1. clean Cu(111) surface, reaction HfCp2Me2 → HfC11H13* + CH3* (HfCp2Me2 = bis(cyclopentadienyl)dimethylhafnium) at a full inhibitor layer of aniline (bound by aniline → C6H6N* + ½ H2; 5.4 per nm²), less one molecule per cell,, supercell area 1.48 nm², p_gas = 10 Pa: transition-state theory on rev-vdW-DF2//r2SCAN+rVV10 (remark: not checked against measurements; a surface atom is drawn up, over an unknown barrier; from a constrained structure, not a true saddle; the final products' energy is unknown; with estimated vibrations) log10 of the net rate per site in s⁻¹, ignoring competing reactions (150 °C) -51.1, log10 of the net rate per site in s⁻¹, ignoring competing reactions (250 °C) -41.7, log10 of the net rate per site in s⁻¹, ignoring competing reactions (350 °C) -35.3
2. amorphous HfO2 film surface with an areal OH density of 6.7/nm², reaction O-H* + InMe3 → O-InMe2* + CH4 (InMe3 = trimethylindium) at a full inhibitor layer of butanethiol (bound by BuSH + OH* → C4H9S* + H2O; 3.3 per nm²), less one molecule per cell,, supercell area 1.19 nm², p_gas = 10 Pa: transition-state theory on ωB97M-V//r2SCAN+rVV10 (remark: not checked against measurements; one patch of a glass that a learned potential made; with estimated vibrations) log10 of the net rate per site in s⁻¹, ignoring competing reactions (150 °C) 0.3, log10 of the net rate per site in s⁻¹, ignoring competing reactions (250 °C) -0.1, log10 of the net rate per site in s⁻¹, ignoring competing reactions (350 °C) -0.3
3. methylated amorphous SiO2 as a model for SiOCH, with 2.8 Si–CH3 nm⁻² and 1.4 OH nm⁻², reaction O-H* + Ru(EtCp)(dmpd) → O-Ru(EtCp)* + Hdmpd (Ru(EtCp)(dmpd) = (2,4-dimethylpentadienyl)(ethylcyclopentadienyl)ruthenium) at a full inhibitor layer of butylphosphonic acid (bound by BuPO3H2 + OH* → PC4H10O3* + H2O; 0.7 per nm²), supercell area 1.45 nm², p_gas = 10 Pa: transition-state theory on optB88-vdW//r2SCAN+rVV10 (remark: not checked against measurements; from a constrained structure, not a true saddle; one patch of a glass that a learned potential made; the slab may have a lower form; the top may be a constrained point on the way into the layer; with estimated vibrations) log10 of the net rate per site in s⁻¹, ignoring competing reactions (150 °C) -13.3, log10 of the net rate per site in s⁻¹, ignoring competing reactions (250 °C) -11.0, log10 of the net rate per site in s⁻¹, ignoring competing reactions (350 °C) -9.4
4. a-Al2O3:OH (7.2 per nm²) with Ru(chd)(CO)2* from the Ru(chd)(CO)3 → Ru(chd)(CO)2* + CO step, reaction Ru(chd)(CO)2* + H2 → Ru(chd)(CO)2(H2) (which leaves the surface), supercell area 1.11 nm², p_gas = 10 Pa: transition-state theory on ωB97M-V//r2SCAN+rVV10 (remark: not checked against measurements; one patch of a glass that a learned potential made; the saddle may be that of another motion; the slab has a lower form) log10 of the net rate per site in s⁻¹, ignoring competing reactions (150 °C) -4.1, log10 of the net rate per site in s⁻¹, ignoring competing reactions (250 °C) -2.5, log10 of the net rate per site in s⁻¹, ignoring competing reactions (350 °C) -1.4, log10 of the net rate per site in s⁻¹, ignoring competing reactions (450 °C) -0.6
5. bare TiN(100), reaction [C8H17O3P]H* + Ru(EtCp)2 → [C8H17O3P]Ru(EtCp)* + EtCpH (Ru(EtCp)2 = bis(ethylcyclopentadienyl)ruthenium) at a full inhibitor layer of octylphosphonic acid (bound by OctPO3H2 → PC8H18O3* + ½ H2; 5.0 per nm²), less one molecule per cell,, 1.78 nm² cell, gas at 10 Pa: transition-state theory on r2SCAN+rVV10 (remark: not checked against measurements; a lower path may exist; from a constrained structure, not a true saddle; its electronic state is in doubt; the final products' energy is unknown; with estimated vibrations) log10 of the net rate per site in s⁻¹, ignoring competing reactions (150 °C) -84.2, log10 of the net rate per site in s⁻¹, ignoring competing reactions (250 °C) -68.3, log10 of the net rate per site in s⁻¹, ignoring competing reactions (350 °C) -57.5
6. clean Ru(0001) surface, reaction Ru(tmm)(CO)3 → Ru(tmm)(CO)2* + CO* (Ru(tmm)(CO)3 = tricarbonyl(trimethylenemethane)ruthenium) at a full inhibitor layer of butanoic acid (bound by nPrCOOH → C4H7O2* + ½ H2; 6.3 per nm²), supercell area 1.57 nm², p_gas = 10 Pa: transition-state theory on rev-vdW-DF2//r2SCAN+rVV10 (remark: not checked against measurements; a surface atom is drawn up, over an unknown barrier; from a constrained structure, not a true saddle; the final products' energy is unknown; the inhibitors move aside, over an unknown barrier; the top may be a constrained point on the way into the layer; with estimated vibrations) log10 of the net rate per site in s⁻¹, ignoring competing reactions (150 °C) -79.2, log10 of the net rate per site in s⁻¹, ignoring competing reactions (250 °C) -64.3, log10 of the net rate per site in s⁻¹, ignoring competing reactions (350 °C) -54.1
7. clean W(110) surface, reaction HfCp(OMe)3 → Hf(C5H5)(OMe)2* + OMe* (HfCp(OMe)3 = (cyclopentadienyl)trimethoxohafnium) at a full inhibitor layer of butanethiol (bound by BuSH → C4H9S* + ½ H2; 6.1 per nm²), less one molecule per cell,, supercell area 1.48 nm², p_gas = 10 Pa: transition-state theory on optB88-vdW//r2SCAN+rVV10 (remark: not checked against measurements; from a constrained structure, not a true saddle; the final products' energy is unknown; the inhibitors move aside, over an unknown barrier; the reference layer relaxed to a lower form; with estimated vibrations) log10 of the net rate per site in s⁻¹, ignoring competing reactions (150 °C) -45.9, log10 of the net rate per site in s⁻¹, ignoring competing reactions (250 °C) -38.3, log10 of the net rate per site in s⁻¹, ignoring competing reactions (350 °C) -33.2
8. amorphous Si3N4 with 4.3 NH2 and 4.3 NH per 100 Å² of surface, reaction CCTBA → Co2(CO)5(C6H10)* + CO (CCTBA = dicobalt hexacarbonyl tert-butylacetylene), supercell area 1.16 nm², p_gas = 10 Pa: transition-state theory on HSE06-D3(BJ)//r2SCAN+rVV10 (remark: r2SCAN+rVV10 missed its lab check on sticking probabilities; a lower, reacted state exists; its edge-sharing tetrahedra may be unusually reactive; its electronic state is in doubt; one patch of a glass that a learned potential made; the adsorbed and transition states count from slightly different forms of the surface; the reference surface relaxed to a lower form; the slab has a lower form) log10 of the net rate per site in s⁻¹, ignoring competing reactions (150 °C) -4.3, log10 of the net rate per site in s⁻¹, ignoring competing reactions (250 °C) -3.6, log10 of the net rate per site in s⁻¹, ignoring competing reactions (350 °C) -3.0, log10 of the net rate per site in s⁻¹, ignoring competing reactions (450 °C) -2.6
9. clean Rh(111) surface, reaction [C6H5N]H* + Hf(NMe2)4 → [C6H5N]Hf(NMe2)3* + HNMe2 (Hf(NMe2)4 = tetrakis(dimethylamido)hafnium) at a full inhibitor layer of aniline (bound by aniline → C6H6N* + ½ H2; 3.0 per nm²), supercell area 0.99 nm², p_gas = 10 Pa: transition-state theory on optB88-vdW//r2SCAN+rVV10 (remark: not checked against measurements; its electronic state is in doubt; r2SCAN+rVV10's magnetism here may be an artefact; with estimated vibrations) log10 of the net rate per site in s⁻¹, ignoring competing reactions (150 °C) 1.7, log10 of the net rate per site in s⁻¹, ignoring competing reactions (250 °C) 0.2, log10 of the net rate per site in s⁻¹, ignoring competing reactions (350 °C) -0.9